DFT results

At the DFT (r2SCAN) level, Hf₂C (space group R3̄m, no. 166) shows a ρ of 12.50 g/cm³, a formation energy ΔE_cp relative to the most competing phases of 38 meV per atom, a cohesive energy E_c of 7.52 eV per atom and a D(E_F) of 0.65 per eV per atom.